ZnO(10-10) (wurtzite, P6_3mc, bare surface), ligand transfer O* + BF3 → O-BF2* + F*, which hands F to a top Zn atom (originally bonded to 3 O), surface area of 1.34 nm² per cell by RPBE//r²SCAN+rVV10 (remark: not checked against measurements; a higher saddle may lie on the way) -> forward activation barrier starting from the adsorbed reactant 0.37 eV
Si(100)-(2×1):H with one H per dimer atom, etch step (*Si)2(*SiH)SiH + HCl(g) → (*Si)2SiHCl + *SiH2 (HCl breaking the Si-Si dimer bond; biaxially strained by +2%), simulation cell of 1.23 nm² by rev-vdW-DF2//r²SCAN+rVV10 (remark: r2SCAN+rVV10 missed its lab check on barriers) -> E(TS) − E(adsorbed reactants) 1.26 eV, ΔE‡_overall (maximum of E<sub>j</sub> − E<sub>i</sub> with state j after state i) 1.26 eV